DFT results

SiO2(101) (α-cristobalite, 4.9 single silanols/nm²), band of the O-H stretch of OH bonded to Si (the lower in wavenumber of 2 such; one mode per cell) at the reacting site after the step O-SiMe3* + Al2Me6 → O-Al2Me5* + SiMe4 (earlier: SiMe3(NMe2) binds at O-H and loses NMe2 as HNMe2), 1.6 nm² surface cell
functional: r2SCAN+rVV10
remark: not checked against measurements; the product may have lower forms
I_IR per cell (E ⊥ surface): 23 km/mol